Simulation summary

crystal	space group	system	functional	remark	result	observed
tetragonal Ba2YFe3O8	P4/mmm, No. 123	-	AM05+U	not the ground state	average DOS within approximately ±0.4 eV of the Fermi level 0.075 states/eV per atom; spin polarisation of the electronic states near the Fermi level -53.77 %; maximum site-projected spin moment 4.234 μB	ordered moment = 3.8 μB (for Fe, 10 K, neutron diffraction)
GaAl5	P-3m1	(10-10) surface, 7.4 Å film	DFT-r2SCAN	-	E_surf 0.93 J m-2	-
rhombohedral ZrTi6Sn4	R-3m, No. 166	-	r²SCAN+D3(BJ)-ATM	-	average DOS within approximately ±0.4 eV of the Fermi level 0.959 states/eV per atom	-
rhombohedral WB2(11-20) slab	R-3m, No. 166	4.5 Å slab	DFT-PBEsol	-	work function Φ 5.05 eV	-
HfZr6C2N5	Imm2	-	DFT-r2SCAN	-	unit-cell parameter a 3.264 Å; unit cell dimension b 4.606 Å; c-axis lattice parameter 22.86 Å	-
rhombohedral Al5P3AsSb(11-20) slab	R3m, No. 160	6.0 Å slab	MACE-MPA-0 (machine-learned potential)	-	E_surf 0.64 J m-2	-
MgCdZn2Te4	Fmm2	-	DFT-HSE06	-	unit-cell parameter a 8.909 Å; unit cell dimension b 8.912 Å; c-axis lattice parameter 12.76 Å; theoretical density 5.099 g cm⁻³; nearest-neighbor distance averaged over all atoms 2.711 Å; average distance between Cd and its 4 nearest neighbours 2.826 Å	-
monoclinic ordered Hf0.5Ti0.5Se2	C2/m, No. 12	2D sheet, 1 layer thick	r²SCAN+D3(BJ)	-	ionization potential 5.58 eV	-
CaC2-III	-	-	DFT-PBEsol	-	computed widest DOS gap near the Fermi level E_F 2.055 eV; computed energy gap between occupied and unoccupied states 2.055 eV	-
monoclinic WCr5(100) slab	C2/m, No. 12	8.6 Å slab	r²SCAN+rVV10	-	work function Φ 4.36 eV	-
Y2Pt6P	R-3m	(0001) surface, 11.3 Å film	DFT-r2SCAN	-	work function Φ 4.70 eV	-
hexagonal W2MoS4Se2	P-6m2, No. 187	chromium at the molybdenum position (CrMo), sublattice concentration 1/4	MACE-MPA-0+D3(BJ) (machine-learned potential)	-	energy of substitution 1.10 eV	-
FePd3	R-3m	(11-20) surface, 6.8 Å film	DFT-HSE06	doubtful: it includes the strain energy of another functional's geometry	E_surf 1.49 J m-2	-
rhombohedral MgSc2GeO6	R3, No. 146	antimony at the germanium position (SbGe), Sb doping level: 25%	AM05	-	net μ_spin per cell 0.999 μB; maximum site-projected spin moment 0.264 μB	-
V2Te	P4/nmm	I substituting for Te, 1 in 8	DFT (LDA)	doubtful: it includes the strain energy of another functional's geometry	energy of substitution 0.28 eV	-
monoclinic InMnF3	C2/m, No. 12	-	LDA+U	not the ground state	electron effective mass m* 0.78 m_0	-